Calculated properties

When Mg6SiCTe2 [Fm-3m] is calculated with r²SCAN, the atomic volume is 21 Å³ per atom.
We ran GGA-PBEsol on Ca4Mg4Si3Ge [I4mm] and found that its atomic volume is 23 Å³ per atom.
We ran BEEF-vdW on Hf4Zr2GaSb2 [Amm2] and found that its atomic volume is 22 Å³ per atom.
When In3GaSe4 [Pm-3m] is calculated with HSE, the atomic volume is 24 Å³ per atom.
We ran PET-OMat-S (machine-learned potential) on Ti6CuNi [P4/mmm] and found that its atomic volume is 16 Å³ per atom.
When Ir3S2 [R32] is calculated with PET-OMAD-S (machine-learned potential), the atomic volume is 16 Å³ per atom.
We ran r²SCAN on TiAl7O12 [P1] and found that its atomic volume is 9 Å³ per atom.
When FePd5Cu6 [Immm] is calculated with EAM (force field), the atomic volume is 13 Å³ per atom.